DFT (r2SCAN) gives the (110) face of MnFeAl2 (Cmcm) (4.1 Å thick) a net spin moment of 1.44 μB/atom.
HSE12+SOC predicts that tin monosulfide (SnS) (P4/m) has a calculated maximum gap around the Fermi energy of 0.946 eV and a calculated E_gap (HOMO-LUMO) of 0.946 eV. As measured, SnS (phase not stated) has a band gap of 1.11 eV (single crystal, 77 K, indirect, infrared transmission).
HSEsol gives a two-dimensional (2D) nanosheet of MgGeF4 (P1) (1 monolayer) a calculated Eg (direct) of 6.742 eV.
DFT (r2SCAN) gives the (010) face of CuGaSTe (Cc) (12.0 Å thick) an electron affinity of 3.72 eV.
DFT (r2SCAN) predicts that silver tetrabromomercurate (Ag2HgBr4) (I-42m) has a direction-averaged hole mass mh (harmonic mean) of 0.788 mₑ.
DFT (r2SCAN) gives the (110) face of LaAgZn2 (Fm-3m) (9.7 Å thick) a DOS within ~0.2 eV of EF of 0.771 states/eV per atom.
SG4 predicts that Ni_In in β-W-type Nb3In (1-in-8 replacement) has a DOS within ~0.4 eV of EF of 1.298 states/eV per atom.
DFT (r2SCAN) predicts that the (010) surface of TaNb2 (Cmmm) (6.9 Å film) has a DOS within ~0.2 eV of EF of 1.311 states/eV per atom.
DFT (r2SCAN) gives a film, in (110) orientation, of Ni4Zn (~12 Å thick ({210} of the parent cubic lattice), outermost Ni replaced by Co) a net spin moment of 0.61 μB/atom.
DFT (PBEsol) predicts that the (001) face of perovskite yttrium chromite (5.2 Å thick) (remark: not the ground state) has a net spin moment of 0.60 μB/atom.
DFT (r2SCAN) predicts that Sb_Bi (next to 6 Hf) in Hf3ZrBi2P2 (P3m1) (12.5% Sb doping) has a DOS within ~0.4 eV of EF of 0.289 states/eV per atom.
hybrid DFT (HSE06) gives the (10-10) face of MnNi3Ga2 (P-3m1) (7.0 Å thick) a calculated electronic band gap of 0.00 eV.
r2SCAN+SOC gives neutral V_Se (site 2 of 2) in Sc5BiSe4 (Immm) (vs. pure elements, 30 atoms/cell) (remark: doubtful: it includes the strain energy of another functional's geometry) a ΔEf of 4.28 eV.
r2SCAN+SOC predicts that ordered Hf0.75Zr0.25C (P4/mmm) has a DOS within ~0.4 eV of EF of 0.124 states/eV per atom.
PBEsol+SOC gives the (100) face of TiAgAl2 (I-4m2) (3.9 Å thick) a surface formation energy of 1.79 J m-2.
DFT (PBEsol) predicts that Si11C (P3m1) has a DOS within ~0.4 eV of EF of 0.092 states/eV per atom.